Computed values

At the DFT-r2SCAN level, tetragonal SnO2 (P42/mnm) with 4.17% of the Sn atoms replaced by Mn (1.1×10²¹ cm⁻³) (periodic array of neutral dopants, at the undoped r2SCAN lattice, site symmetry mmm) (remark: not checked against measurements) shows an interatomic distance from Mn averaged over its first nearest neighbors (1NN) of 1.946 Å, a length of the shortest bond to manganese of 1.941 Å, a d_max(Mn–NN) of 1.955 Å, a displacement Δr of Mn relative to the host lattice site of 0.00 Å, a supercell magnetic moment per dopant atom of 3 μ_B and an average first-nearest-neighbor (1NN) distance at the host site prior to substitution of 2.064 Å.